DFT results

Q: What does PBE0@PBE give for WMoTe4 (space group P-6m2)?
A: The computed band gap Eg is 1.8 eV.

Q: What does PBEsol0 give for CaFCl (space group P4/nmm) (+1.5% biaxial strain in the (001) plane, other dimensions held)?
A: The computed band gap Eg is 7.9 eV.

Q: What does HSE06@PBE give for Li2TaNbS6 (space group R3) (+2% biaxial strain in the (0001) plane)?
A: The computed band gap Eg is 1.9 eV.

Task: estimate the PBEsol result for MgNiF4 (space group Cmmm).
Answer: computed band gap Eg 1.3 eV